When an In atom (bonded to 6 O; 3.54 Å from the defect) at interstitial H (charge -1; as a hydroxyl; nearest metals Zn at 2.4 Å, Ga at 2.6 Å, In at 2.6 Å, In at 2.9 Å and Zn at 3.2 Å) in InGaZnO4 (amorphous) is calculated with HSE06 on r2SCAN geometries (remark: such values missed their lab check, which had only other elements; a learned potential made the glass; it may ionize in a larger cell; metals trap two of the electrons, and in HSE06 such forms are almost never as stable as charge +1; includes a lasting rearrangement of the glass), the ¹¹⁵In NMR quadrupolar coupling parameter C_Q is -162 MHz.